TASK run on single oxygen vacancy with 2 extra H near the amorphous HfO2/amorphous SiO2 heterointerface (model 2), 1.0 Å into the a-HfO2 from interface 1 (remark: one site in one model; a metastable level in HSE06; the passivant doesn't stay bonded at the defect; a nearby site is lower; a lower state of another sort isn't counted; the same calculation in HSE06 missed its lab check) finished: E(+4/+3) − E_V, with E_V of amorphous HfO2 = 3.76 eV